DFT results

GGA-PBEsol predicts that Nb randomly substituted for Ni in orthorhombic NiSi [Pnma] (12.0 defects per 100 lattice sites, i.e. 24% of the Ni sublattice) (remark: the lattice partly rebuilt itself on relaxing; a cell changed shape, which a film might not allow; not fully relaxed) has a shortest Nb–Nb distance of 2.66 Å, a d<sub>min</sub>(Nb–Ni) of 2.48 Å, a d<sub>min</sub>(Nb–Si) of 2.44 Å, a shortest Ni–Ni distance of 2.42 Å, a d<sub>min</sub>(Ni–Si) of 2.14 Å and a shortest Si–Si distance of 2.35 Å. GGA-PBEsol predicts that Nb randomly substituted for Al in tetragonal Al<sub>2</sub>Cu [I4/mcm] (6.2 defects per 100 lattice sites, i.e. 9% of the Al sublattice) has a shortest Nb–Nb distance of 2.59 Å, a d<sub>min</sub>(Nb–Cu) of 2.61 Å, a d<sub>min</sub>(Nb–Al) of 2.58 Å, a shortest Cu–Cu distance of 2.35 Å, a d<sub>min</sub>(Cu–Al) of 2.39 Å and a shortest Al–Al distance of 2.61 Å.